First-principles data

compound & case & method & remark & result \\
\hline
Cu substitution for Si at the Si-terminated NiSi$_{2}$(111) ∥ Ti-terminated TiN(111) CSL interface & solute on an Si site 2.6 Å from the interface, one per 0.88 nm², 7:12 cell match, 10.9° rotation, TiN strain -2.8% and -2.8% & DFT (r2SCAN) & not checked against measurements; an idealized interface, with no sites tried inside the TiN & bulk-to-segregation-site energy difference for the solute, substitutional in bulk NiSi$_{2}$ as reference (negative = exothermic segregation) 0.49 eV \\
substitutional As at a Si site of the coincidence interface joining Si-terminated NiSi$_{2}$(111) to O-terminated alpha-quartz SiO$_{2}$(0001) & solute coverage 1 atom per 0.88 nm², 7:4 coincidence cell, 19.1° rotation, SiO$_{2}$ strained 2.4% and 2.4% & DFT (PBEsol) & not checked against measurements; an idealized interface, with no sites tried inside the SiO2; the partner has distorted & E$_{seg}$,min (from a substitutional site in bulk NiSi$_{2}$, negative if bound) -1.00 eV \\